{"formula": "BaSr2Fe2O6", "sg": "No. 139", "case": "(101) facet, 3.8 Å film", "xc": "PBEsol", "remark": "not the ground state", "magnetization M [μ_B/atom]": 0.9}
{"formula": "Co3Ni", "sg": "No. 59", "case": "(001) facet, 12.8 Å film", "xc": "HSE06", "remark": "doubtful: the run may have ended in a false, metastable or unconverged electronic or spin state", "magnetization M [μ_B/atom]": 1.6}
{"formula": "MoSe2", "sg": "No. 205", "xc": "r2SCAN", "magnetization M [μ_B/atom]": 0.7}
{"formula": "K2MnGeF6", "sg": "No. 148", "xc": "PBEsol", "magnetization M [μ_B/atom]": 0.5}
{"formula": "Ta2CrS6", "sg": "C2/m", "case": "sheet, 2 layers", "xc": "r2SCAN+D3(BJ)", "magnetization M [μ_B/atom]": 0.3}
{"formula": "FeGeOSe", "sg": "No. 29", "xc": "rVV10", "remark": "not the ground state", "magnetization M [μ_B/atom]": 1.0}
{"formula": "TlFeBr3", "sg": "Pnma", "case": "(001) surface, 15.1 Å film", "xc": "LDA", "magnetization M [μ_B/atom]": 0.8}
{"formula": "alpha-Sr2CrO4", "sg": "No. 139", "case": "(001) facet, 12.6 Å film", "xc": "r2SCAN", "magnetization M [μ_B/atom]": 0.3}
{"formula": "AgCo2NiF8", "case": "thin (010)-oriented layer, about 10 Å thick (on the ordered crystal's own axes), with H for the outermost F", "xc": "HSE06", "magnetization M [μ_B/atom]": 0.6}
{"formula": "Fe2Co3", "sg": "R-3m", "case": "(10-11) surface, 4.2 Å film", "xc": "LDA", "remark": "not the ground state", "magnetization M [μ_B/atom]": 2.1}
{"formula": "Sr2FeO3", "sg": "Immm", "case": "(010) surface, 7.6 Å film", "xc": "HSE06", "remark": "doubtful: the run may have ended in a false, metastable or unconverged electronic or spin state", "magnetization M [μ_B/atom]": 0.6}
{"formula": "Rb2NiBr5", "sg": "No. 107", "xc": "HISS", "magnetization M [μ_B/atom]": 0.1}
{"formula": "WV3Se8", "sg": "No. 8", "case": "nanosheet, 1 layer", "xc": "rVV10", "magnetization M [μ_B/atom]": 0.2}
{"formula": "MnCo2Fe3", "sg": "No. 164", "xc": "LDA", "magnetization M [μ_B/atom]": 1.9}
{"formula": "Cs2PuO2Cl4", "sg": "C2/m", "case": "(001) surface, 17.7 Å film", "xc": "LDA+U", "magnetization M [μ_B/atom]": 0.2}
{"formula": "Cr2ZrS4", "sg": "C2/m", "case": "(001) surface, 16.2 Å film", "xc": "HSE06", "magnetization M [μ_B/atom]": 1.0}
{"formula": "beta-YF3-type GdF3", "case": "(010) facet, 10.4 Å film", "xc": "HSE06", "magnetization M [μ_B/atom]": 1.8}
{"formula": "VSiO3", "sg": "C2/c", "case": "(001) surface, 9.9 Å film", "xc": "HSE06", "remark": "not the ground state", "magnetization M [μ_B/atom]": 0.5}
{"formula": "kagome FeGe", "case": "(10-11) facet, 4.8 Å film", "xc": "PBEsol+SOC", "magnetization M [μ_B/atom]": 0.9}
{"formula": "CuZnP2O7", "sg": "No. 15", "xc": "r2SCAN", "magnetization M [μ_B/atom]": 0.1}
{"formula": "Fe4Co6NiPd5", "sg": "No. 2", "xc": "HISS", "magnetization M [μ_B/atom]": 1.7}
{"formula": "Co3NiCu10", "sg": "No. 5", "xc": "r2SCAN", "magnetization M [μ_B/atom]": 0.4}
{"formula": "UHg2", "sg": "No. 191", "case": "(10-10) facet, 8.8 Å film", "xc": "WC", "magnetization M [μ_B/atom]": 1.2}
{"formula": "Mn2TiSe4", "sg": "Cm", "case": "(010) surface, 8.7 Å film", "xc": "PBEsol", "magnetization M [μ_B/atom]": 1.0}
{"formula": "GdPd2Si", "sg": "Pnma", "xc": "HISS", "magnetization M [μ_B/atom]": 1.8}
{"formula": "MnCu4In", "sg": "No. 186", "case": "(10-10) facet, 8.4 Å film", "xc": "HSE06", "magnetization M [μ_B/atom]": 0.7}
{"formula": "La3NdTe4Cl4", "sg": "No. 107", "xc": "HSE06", "magnetization M [μ_B/atom]": 0.2}
{"formula": "TiMnO4", "sg": "No. 119", "case": "(100) facet, 7.4 Å film", "xc": "vdW-DF-C09", "magnetization M [μ_B/atom]": 0.5}
{"formula": "KCoCl3", "case": "thin (10-10)-oriented layer, about 12 Å thick (on the ordered crystal's own axes), with Rb for the outermost K", "xc": "HISS", "magnetization M [μ_B/atom]": 0.6}
{"formula": "HfTi2CrC4", "sg": "No. 12", "case": "(010) facet, 4.6 Å film", "xc": "PBEsol", "magnetization M [μ_B/atom]": 0.0}
{"formula": "MnGa2S4", "sg": "No. 160", "case": "nanosheet, 2 layers", "xc": "rev-vdW-DF2", "magnetization M [μ_B/atom]": 0.6}
{"formula": "TiCo8", "sg": "No. 139", "case": "(101) facet, 9.5 Å film", "xc": "r2SCAN", "remark": "doubtful", "magnetization M [μ_B/atom]": 1.4}